PdIn (Pm-3m), -2% biaxial strain in the (111) plane by hybrid DFT (HSE06) → DOS within ~0.2 eV of EF 0.259 states/eV per atom, average vF 13.21 10⁵ m/s, ΔE vs. the undeformed cell 10.30 meV/atom, average in-plane stress (tensile positive) -3.835 GPa
ZrWIr6 (P-6m2, #187) by DFT-PBEsol → V/N 15 Å3/atom